Computed values

Crystal, Symmetry, System, Theory, Remark, Result
wurtzite aluminum nitride, P6_3mc, "S_N-O_N complex, charge +1, spin 1/2, about C1 symmetry, nucleus: N with 4 Al at 1.86 to 1.89 Å, 3.29 Å from the atom with the most spin", HSE06, this charge is never the stable one, isotropic ¹⁴N hfcc 29.5 MHz; ¹⁴N anisotropic hyperfine constant b (A∥ = a + 2b) 2.68 MHz; ¹⁴N NQCC -0.21 MHz; EFG asymmetry parameter η 0.57; Voronoi spin population of the atom 0.065 electrons; PAW-sphere s spin population of the atom 0.010 electrons
wurtzite GaN, P63mc, "Cd on Ga's site next to Cd on Ga's site, charge +1, spin 3/2, about C1 symmetry, nucleus: N with 3 Ga at 1.94 to 1.96 Å and 1 Cd at 2.23 Å, 3.6 Å from the atom with the most spin", PBEsol on HSE06 geometries, -, isotropic ¹⁴N hfcc 1.56 MHz; ¹⁴N anisotropic hyperfine constant b (A∥ = a + 2b) 2.07 MHz; ¹⁴N NQCC 0.32 MHz; Voronoi spin population of the atom 0.186 electrons
beta-silicon nitride, -, "Hf_Si-C_Si complex, charge -1, spin 1/2, about Cs symmetry, nucleus: N with 1 C at 1.38 Å, 1 Si at 1.69 Å and 1 Hf at 2.03 Å, 1.38 Å from the atom with the most spin", PBEsol on HSE06 geometries, -, isotropic ¹⁴N hfcc -3.71 MHz; ¹⁴N anisotropic hyperfine constant b (A∥ = a + 2b) 1.62 MHz; ¹⁴N NQCC 2.99 MHz; Voronoi spin population of the atom 0.032 electrons
sinoite (disilicon dinitride oxide), -, "Bi_Si defect, charge -2, spin 1/2, about C1 symmetry, nucleus: N with 3 Si at 1.72 to 1.74 Å, 3.18 Å from the atom with the most spin", PBEsol on HSE06 geometries, this charge is never the stable one, isotropic ¹⁴N hfcc 14.9 MHz; ¹⁴N anisotropic hyperfine constant b (A∥ = a + 2b) 2.00 MHz; ¹⁴N NQCC -2.16 MHz; Voronoi spin population of the atom 0.068 electrons
hexagonal boron nitride, -, "V_N-Be_B complex, at the measured lattice, charge -1, spin 1/2, about C2v symmetry, nucleus: N with 3 B at 1.44 to 1.45 Å, 3.35 Å from the atom with the most spin, mean of 4 alike", DD-PBE0 on HSE06 geometries, -, isotropic ¹⁴N hfcc 1.97 MHz; ¹⁴N anisotropic hyperfine constant b (A∥ = a + 2b) 0.45 MHz; ¹⁴N NQCC -0.15 MHz; Voronoi spin population of the atom 0.011 electrons